the Σ3 (774)/(558)[1-10] asymmetric tilt grain boundary in bcc W | r²SCAN | distance from the centre of the largest interstitial void to the nearest atomic nucleus: 2.17 angstrom
Y2O3 model cluster YF2(H2O)-OY(OH)2(H2O) at the second transition state of its yttrium–oxygen bond scission by HF in aqueous medium, 3 further explicit waters, etchant at 1 mol/L, a path on which the metal first binds the new group; at this point: 2 H transfers | B3LYP-D4/C-PCM | Y(central)–O(leaving) bond length: 2.535 angstrom | magnitude of the imaginary vibrational frequency: 867 cm^-1